TiVSi4 in Amm2, +1.2% biaxial strain in the (001) plane | DFT-PBEsol | longest distance from Ti to its first shell of neighbours 2.768 Å | strain normal to the (001) plane -0.932 %
HfTiO4 in C2, -1% biaxial strain in the (001) plane | DFT-PBEsol | longest distance from Ti to its first shell of neighbours 2.014 Å | strain normal to the (001) plane 1.323 %
TiSiO4 in Cmmm, -0.75% biaxial strain in the (010) plane | DFT-PBEsol | longest distance from Ti to its first shell of neighbours 1.994 Å | strain normal to the (010) plane 0.147 %
Pb3ZrTi2O9 in Pm, +1.6% uniaxial strain along [001] | DFT-PBEsol | longest distance from Ti to its first shell of neighbours 2.278 Å | mean transverse strain -0.425 %